Y2BiO3Br3 [C2/m, #12] | r2SCAN | cell volume per atom: 21.4 Å³/atom